DFT results

a single Co adatom on Cu(111) with Mg in a quarter of its top layer
functional: r²SCAN+rVV10
remark: the added element's arrangement is assumed
shortest interatomic distance to Cu at the top of the lowest hopping barrier: 2.22 Å
perpendicular height at the transition state for the most favourable hop, referenced to the clean surface's highest atom: 1.35 Å
Bader charge in the transition state (TS) of the easiest hop: -0.24 e
abs(m_s) of the adatom from Hirshfeld partitioning, saddle point of the lowest-barrier hop: 2.10 μ_B